| Formula | Symmetry | Case | Method | Remark | Result |
|---|---|---|---|---|---|
| HfO2/SiO2 dielectric stack on the (001) surface of Si0.5Ge0.5 constrained in plane to the Si lattice constant | - | Ge atom (bonded to 3 Si at 2.37 to 2.40 Å and 1 Ge at 2.41 Å; 7.4 Å into the Si0.5Ge0.5 from the Si0.5Ge0.5/SiO2 interface at the channel's upper face) in a stack | HSE06 hybrid DFT | one small model of the interface; the alloy is an ordered stand-in | ground-state intrinsic atomic orbital charge q_IAO of Ge -0.07 e |
| hydroxylated m-HfO2(-111) with terminal and bridging OH coverages of 2.3 and 2.3 nm⁻² | - | C atom (in C2H6HfO2; bonded to 3 H and O; C-O 1.40 Å) of the adsorbed product of the step O-H* + O-Hf(OMe)3* → (O)2Hf(OMe)2* + MeOH (earlier: Hf(OMe)4 monomer binds at O-H and loses OMe as MeOH), coverage 0.76 per nm² | PBEsol ΔSCF on r2SCAN+rVV10 geometries | not checked against measurements; the product may have lower forms | shift in carbon 1s binding energy from that of C bonded to 3 H and O in vapor-phase hafnium tetramethoxide -0.19 eV |
| Mo in place of one Ti atom 4.2 Å below the TiN(100) surface | - | - | rev-vdW-DF2 | this method missed its lab check on pure metals | substitutional energy of Mo at the Ti site (μ_Mo and μ_Ti from the pure solids) 3.16 eV |
| otherwise H-passivated Si(001)-2×1 surface | - | reaction Si3H8(g) → Si2H5* + SiH3* (dissociative adsorption; Si2H5 goes to the Ge atom and SiH3 to the Si atom) at the two atoms of one dimer (bare Si and bare Ge), 2.36 nm² cell | transition-state theory on ωB97M-V//r2SCAN+rVV10 | r2SCAN+rVV10 missed its lab check on barriers | log10 of the rate in s⁻¹ per unoccupied site for gas-phase reactant at 1 Torr crossing the barrier at 400 °C 2.6; log10 of the rate in s⁻¹ per unoccupied site for gas-phase reactant at 1 Torr crossing the barrier at 600 °C 2.1; log10 of the rate in s⁻¹ per unoccupied site for gas-phase reactant at 1 Torr crossing the barrier at 800 °C 1.8; log10 of the rate in s⁻¹ per unoccupied site for gas-phase reactant at 1 Torr crossing the barrier at 1000 °C 1.7; lg(k/s⁻¹), adsorbed state → TS, at 400 °C 9.5; lg(k/s⁻¹), adsorbed state → TS, at 600 °C 10.2 |
| the reaction MoCl5* → MoCl4* + Cl* on Si-terminated tetragonal MoSi2(112) precovered with 16.9 Si per nm² | - | 1.24 nm² cell | harmonic transition-state theory on r2SCAN+rVV10//rev-vdW-DF2 | the same calculation in rev-vdW-DF2 missed its lab check on clean surfaces' barriers; the layer has a lower arrangement that the search missed; the surface itself rearranges; counts from the reactant's rearranged layer; the top may be too high, as its layer is in a higher form than the reactant's; may be too fast, as any rise to the separated fragments isn't counted | log10 of the reactive sticking probability at 300 °C 0.0 |
| 4H-SiC | P63mc | Fe on Si's site, 4H polytype, charge +2, spin 1, on the hexagonal site of Si, about C3v symmetry, nucleus: C with 1 Fe at 1.91 Å and 3 Si at 1.92 to 1.93 Å, 1.91 Å from the atom with the most spin | HSE06 hybrid DFT | may be spin-contaminated | ¹³C hyperfine A-tensor eigenvalue closest to zero -6.44 MHz; intermediate-magnitude principal value of the ¹³C hyperfine tensor -6.44 MHz; ¹³C hyperfine principal value Azz (largest in magnitude) -25.9 MHz; core spin-polarisation contribution to the ¹³C Fermi contact term 9.25 MHz |
| one O atom filling a single Co vacancy 3.8 Å beneath the Co/Si-terminated (110) facet of CoSi2 | - | O relaxes off the site | r2SCAN+rVV10 on rescaled rev-vdW-DF2 geometries | the same calculation in rev-vdW-DF2 missed its lab check on pure metals | energy of substituting oxygen from gaseous H2O less H2 for cobalt, with the removed atom going to ferromagnetic solid cobalt 1.80 eV |
| reactant complex of the gas-phase oxidative addition Rh(MeCp) + H2O → RhH(MeCp)(OH) | - | triplet | PBE0-D3(BJ)//ωB97X-D3(BJ) | not checked against measurements | H − H(separated reactants) at 298 K -55.0 kJ mol⁻¹ |
| the gas-phase dissociative electron attachment e⁻ + SeOF2 → SeOF⁻ + F | - | - | ωB97M-V//ωB97X-D3(BJ) | not checked against measurements | thermodynamic threshold energy at 0 K 1.93 eV |
| GaN (wurtzite), Ca content 16.7% and Zr content 16.7% of cation sites | - | stress-free, one quasi-random Ga32Ca8Zr8N48 cell, uniform polarization reversal through the layered hexagonal structure | DFT-LDA | the same calculation in r2SCAN+rVV10 missed its lab check; real films switch at far lower fields | intrinsic coercive field from max. dE/dP along the path, forward switching 20.0 MV/cm; backward intrinsic coercive field (maximum-slope estimate from the switching path) 20.5 MV/cm |
| amorphous Ga-Zn oxide (Ga:Zn = 1:1) | - | Ga atom (neighbours O at 1.84, 1.92, 1.98 and 2.12 Å; nearest metal Zn at 2.67 Å; 1.59 Å from the defect) at an O vacancy (charge +1; the missing O was bonded to 1 Ga and 2 Zn; nearest metals Ga at 1.6 Å, Zn at 1.6 Å, Zn at 2.5 Å, Ga at 3.3 Å and Ga at 3.3 Å) | HSE06 on r2SCAN geometries | a learned potential made the glass; this form is never the stable one in HSE06 | s-orbital spin population in the atom's PAW sphere 0.071 electrons; atomic p spin population (PAW sphere) 0.069 electrons; spin-up minus spin-down d occupation in the atom's PAW sphere 0.015 electrons |
| orthorhombic Mo4P3 | #62 | - | optB88-vdW//rev-vdW-DF2 | not checked against measurements | E_f (from solid Mo and black phosphorus) -0.52 eV per atom |
| bare Pt(111) | - | reaction MoO2Cl2 → MoO2Cl* + Cl* at a full inhibitor layer of acetylacetone (enol) (bound by Hacac → C5H7O2* + ½ H2; 2.4 per nm²), less one molecule per cell,, 1.67 nm² cell, gas at 10 Pa | transition-state theory on r2SCAN+rVV10 | not checked against measurements; with estimated vibrations | activation energy for reaction out of the adsorbed state from the Arrhenius equation at 400 °C 0.14 eV; lg(A/s⁻¹) for the forward reaction of the adsorbed reactant, T = 400 °C 13.2; decadic logarithm of the rate coefficient in s⁻¹ for reaction out of the adsorbed state at 400 °C 12.1; log10 kr (reverse reaction, kr in s⁻¹) at 400 °C 12.2; log10 of the one-way (forward) rate per site in s⁻¹ at 400 °C, with no reverse reaction 4.2 |
| gaseous GeH2Et2 | - | name: diethylgermane | CCSD(T)//ωB97X-D3(BJ) | not checked against measurements | vertical ionization energy 10.04 eV; adiabatic ionization energy (AIE) 9.11 eV |
| the Σ13 (31-40)[0001] symmetric tilt grain boundary in hcp Re | - | - | RPBE | the same calculation in r2SCAN missed its lab check | grain boundary energy 1.520 J m⁻² |
| Si3N4 | - | recoiling N atom, β-Si3N4 structure, off the threefold axes, bonded to 3 Si, 182-atom cell at 0 K, kicked about 3° off [-1010], 55° from pointing at a bonded neighbour, on a line that passes 0.5 Å from the N atom 4.1 Å ahead, one trajectory after a recoil of 17.2 eV | r2SCAN molecular dynamics | - | potential energy relative to the perfect crystal at 26.73 fs 13.40 eV; potential energy relative to the perfect crystal at 39.31 fs 14.30 eV; potential energy relative to the perfect crystal at 60.37 fs 14.12 eV; potential energy relative to the perfect crystal at 88.11 fs 13.40 eV; potential energy relative to the perfect crystal at 130.75 fs 13.95 eV; potential energy relative to the perfect crystal at 195.06 fs 13.21 eV |